| Compound | Case | Theory | Remark | Result |
|---|---|---|---|---|
| amorphous Hf62Y38 oxynitride with 41% N | - | r²SCAN+rVV10 | a learned potential made the glass | electronic dielectric constant 5.25; static dielectric constant 21.9 |
| glassy Zr73W27 | - | r2SCAN | a learned potential made the glass; this method failed its lab check | total thermal conductivity (600 K) 11.1 W/(m K) |
| amorphous In53Zn47 oxide | - | r²SCAN+rVV10 | a learned potential made the glass | density 6.404 g/cm³; Young's modulus 102.878 GPa; mean coordination of the cations 4.926; mean bond length 2.088 Å; formation energy -1.672 eV/atom |
| 82.1SnO2·15.4HfO2·2.6In2O3 glass | - | r²SCAN+rVV10 | a learned potential made the glass | Cahill-Pohl minimum thermal conductivity at 300 K 0.97 W/(m K); Cahill-Pohl minimum thermal conductivity at high temperature 1.1 W/(m K); longitudinal speed of sound 5.18 km/s; transverse speed of sound 2.72 km/s |
| As23Sb20Se57 glass | - | r²SCAN with HSE06's shift | a learned potential made the glass; this method failed a lab check: Tauc gap, between like materials | calculated Tauc gap 1.403 eV |
| Hf16.67Si16.67O66.67 glass | Nb at the Si position (Nb_Si), averaged over sites | HSE06 | this method failed its lab check; a learned potential made the glass | transition level above valence band (+1/0) 3.88 eV; transition level below conduction band (+1/0) 2.06 eV; transition level above valence band (0/-1) 4.75 eV; transition level below conduction band (0/-1) 1.19 eV |
| 68.4SiO2·23La2O3·8.6Al2O3 glass | - | r²SCAN+rVV10 | a learned potential made the glass | harmonic heat capacity (500 K) 0.606 J/(g K); harmonic heat capacity (600 K) 0.636 J/(g K) |
| glassy Ni68W5Si27 | - | r2SCAN | a learned potential made the glass; some cells are partly ordered | density 8.44 g/cm³ |